[DFT-LDA] Nb3V (No. 63), uniaxial strain ε = -2% along [001]: density of electronic states g(E) within roughly 0.2 eV on either side of the Fermi level = 1.526 states/eV per atom
[r²SCAN+rVV10] AgZn5 (No. 65), -2.25% [010] uniaxial strain, lateral dimensions fixed: density of electronic states g(E) within roughly 0.2 eV on either side of the Fermi level = 0.271 states/eV per atom, E_strain = 3.707 meV atom⁻¹, σ (uniaxial, tension positive) = -3.636 GPa
[HSE06 hybrid DFT] Y2WMoSi2C (No. 8), uniaxial strain ε = -2% along [001]: density of electronic states g(E) within roughly 0.2 eV on either side of the Fermi level = 0.149 states/eV per atom
[r²SCAN-L] V5CuOs4 (No. 123), using the V5CuFe4 cell parameters: density of electronic states g(E) within roughly 0.2 eV on either side of the Fermi level = 1.111 states/eV per atom
[DFT (PBEsol)] Ba2CaTaO6 (No. 12), -1% (001) biaxial strain: density of electronic states g(E) within roughly 0.2 eV on either side of the Fermi level = 0.958 states/eV per atom, E_strain = 1.647 meV atom⁻¹, avg. in-plane stress (+ = tension) = -1.669 GPa
[HSE03+SOC] La3AuN3 (P4/mmm), +0.75% uniaxial strain along [100]: density of electronic states g(E) within roughly 0.2 eV on either side of the Fermi level = 0.232 states/eV per atom, E_strain = 0.517 meV atom⁻¹, σ (uniaxial, tension positive) = 1.223 GPa
[PBEsol+D3(BJ)] Ga2NP (No. 160), at 8 gigapascals: density of electronic states g(E) within roughly 0.2 eV on either side of the Fermi level = 0.069 states/eV per atom
[r2SCAN meta-GGA] Ti3IrN (Pm-3m): density of electronic states g(E) within roughly 0.2 eV on either side of the Fermi level = 0.639 states/eV per atom, Voigt–Reuss–Hill shear modulus = 99.30 GPa, Young's modulus (Voigt–Reuss–Hill average) = 259.8 GPa, single-crystal elastic constant C11 = 406.0 GPa, single-crystal elastic constant C12 = 136.0 GPa, single-crystal elastic constant C44 = 80.71 GPa
[DFT (PBEsol)] Pb2RuTaO6 (No. 123): density of electronic states g(E) within roughly 0.2 eV on either side of the Fermi level = 0.313 states/eV per atom, spin polarisation in the vicinity of the Fermi level = -36.52 %, maximum local spin moment = 0.702 Bohr magnetons
[OFR2] PtAl (No. 166), using the PtCu cell parameters: density of electronic states g(E) within roughly 0.2 eV on either side of the Fermi level = 0.342 states/eV per atom, average Fermi velocity = 7.777 10⁵ m/s
[DFT-LDA] TiPd2Au4 (No. 12): density of electronic states g(E) within roughly 0.2 eV on either side of the Fermi level = 0.515 states/eV per atom
[r²SCAN+D3(BJ)] CaCuAsF (No. 129), +1% [100] uniaxial strain, lateral dimensions fixed: density of electronic states g(E) within roughly 0.2 eV on either side of the Fermi level = 0.402 states/eV per atom, E_strain = 0.731 meV atom⁻¹, σ (uniaxial, tension positive) = 1.082 GPa
[HSE06 hybrid DFT] Ta4IrCu3 (No. 47), uniaxial strain ε = +1.5% along [010]: density of electronic states g(E) within roughly 0.2 eV on either side of the Fermi level = 0.620 states/eV per atom, E_strain = 0.859 meV atom⁻¹, σ (uniaxial, tension positive) = 1.373 GPa
[PBEsol+SOC] Mn2PtIn3 (P4/mmm): density of electronic states g(E) within roughly 0.2 eV on either side of the Fermi level = 0.651 states/eV per atom, maximum local spin moment = 3.315 Bohr magnetons, maximum absolute site-resolved orbital moment m_orb = 0.024 Bohr magnetons
[r2SCAN meta-GGA] LaCr2Si2 (No. 139): density of electronic states g(E) within roughly 0.2 eV on either side of the Fermi level = 0.453 states/eV per atom, maximum local spin moment = 3.459 Bohr magnetons
[WC] Hf2CrSi6 (No. 21): density of electronic states g(E) within roughly 0.2 eV on either side of the Fermi level = 0.319 states/eV per atom
[r2SCAN meta-GGA] Zr2Nb5 (No. 139): density of electronic states g(E) within roughly 0.2 eV on either side of the Fermi level = 1.418 states/eV per atom
[AM05] Co2Se3 (cobalt sesquiselenide) (No. 11), uniaxial strain ε = +0.5% along [001]: density of electronic states g(E) within roughly 0.2 eV on either side of the Fermi level = 0.759 states/eV per atom
[r2SCAN meta-GGA] Ti3Cr2C2N3 (I4mm): density of electronic states g(E) within roughly 0.2 eV on either side of the Fermi level = 0.245 states/eV per atom, spin polarisation in the vicinity of the Fermi level = 16.73 %, maximum local spin moment = 2.783 Bohr magnetons
[DFT-LDA] NpAsTe (No. 129): density of electronic states g(E) within roughly 0.2 eV on either side of the Fermi level = 2.890 states/eV per atom, spin polarisation in the vicinity of the Fermi level = 92.37 %, maximum local spin moment = 3.333 Bohr magnetons
[MS2] B2 cobalt aluminide: density of electronic states g(E) within roughly 0.2 eV on either side of the Fermi level = 0.352 states/eV per atom, average Fermi velocity = 2.615 10⁵ m/s
[DFT (PBEsol)] Zr2SiGe3 (No. 5): density of electronic states g(E) within roughly 0.2 eV on either side of the Fermi level = 0.325 states/eV per atom
[rMS-RPBEl] Ti2Fe3Al (No. 123), +3% [001] uniaxial strain, lateral dimensions fixed: density of electronic states g(E) within roughly 0.2 eV on either side of the Fermi level = 0.724 states/eV per atom, E_strain = 10.50 meV atom⁻¹, σ (uniaxial, tension positive) = 10.01 GPa
[DFT (PBEsol)] SrCaInN (No. 63): density of electronic states g(E) within roughly 0.2 eV on either side of the Fermi level = 0.330 states/eV per atom